First-principles data

With EAM (force field), we obtain for cubic NiTi2 in Fm-3m, No. 225 (in the NiCu2 lattice) (remark: without LO-TO splitting) a maximum zone-center phonon frequency (no LO-TO splitting) of 349 cm-1. With DFT-PBEsol, we obtain for hcp K in P63/mmc (remark: without LO-TO splitting) a maximum zone-center phonon frequency (no LO-TO splitting) of 77 cm-1. With DFT-PBEsol, we obtain for cubic Pb2AlTaO6 in Fm-3m, No. 225 (in the Ba2AlTaO6 lattice) (remark: without LO-TO splitting) a maximum zone-center phonon frequency (no LO-TO splitting) of 769 cm-1. With PET-OMAD-S (machine-learned potential), we obtain for tetragonal Hf3Zr3SiN7 in I4mm, No. 107 (remark: without LO-TO splitting) a maximum zone-center phonon frequency (no LO-TO splitting) of 655 cm-1. With SevenNet-0 (machine-learned potential), we obtain for CdMg5Sb4 in P-42m (remark: without LO-TO splitting) a maximum zone-center phonon frequency (no LO-TO splitting) of 250 cm-1. Calculations on trigonal Ga3As2Sb in P3m1, No. 156 with DFT (r2SCAN) (remark: without LO-TO splitting) yield a maximum zone-center phonon frequency (no LO-TO splitting) of 261 cm-1. With optB88-vdW, we obtain for hexagonal InGaS2 in P-6m2, No. 187 (ε_biax = +4.5% in the (0001) plane, all other strains zero) (remark: without LO-TO splitting) a maximum zone-center phonon frequency (no LO-TO splitting) of 283 cm-1. Calculations on orthorhombic TaTiN2 in Imm2, No. 44 with PET-OMat-S (machine-learned potential) (remark: without LO-TO splitting) yield a maximum zone-center phonon frequency (no LO-TO splitting) of 594 cm-1. Calculations on rhombohedral InBAsSb in R3m, No. 160 with DFT-PBE (remark: without LO-TO splitting) yield a maximum zone-center phonon frequency (no LO-TO splitting) of 580 cm-1. Calculations on trigonal InBNP in P3m1, No. 156 with DFT-PBE (remark: without LO-TO splitting) yield a maximum zone-center phonon frequency (no LO-TO splitting) of 906 cm-1. With PET-OMat-S (machine-learned potential), we obtain for Zr2Mo5CrN8 in P2/m (remark: without LO-TO splitting) a maximum zone-center phonon frequency (no LO-TO splitting) of 579 cm-1. Calculations on monoclinic SnGeSi2O8 in Pm, No. 6 with rigid-ion Morse (force field) (remark: without LO-TO splitting) yield a maximum zone-center phonon frequency (no LO-TO splitting) of 969 cm-1. With PET-OMAD-S (machine-learned potential), we obtain for hexagonal WC (remark: without LO-TO splitting) a maximum zone-center phonon frequency (no LO-TO splitting) of 637 cm-1. Calculations on tetragonal MgZnO2 in P4/mmm, No. 123 (-3% [100] uniaxial strain) with DFT-PBEsol (remark: without LO-TO splitting) yield a maximum zone-center phonon frequency (no LO-TO splitting) of 483 cm-1. Calculations on monoclinic Mg5ZnO6 in P2/m, No. 10 (+1.5% shear deformation between [001] and [100]) with DFT-PBE (remark: without LO-TO splitting) yield a maximum zone-center phonon frequency (no LO-TO splitting) of 614 cm-1. With PET-OMat-S (machine-learned potential), we obtain for orthorhombic Mn2Ir2SnSi in Pmn21, No. 31 (remark: without LO-TO splitting) a maximum zone-center phonon frequency (no LO-TO splitting) of 352 cm-1.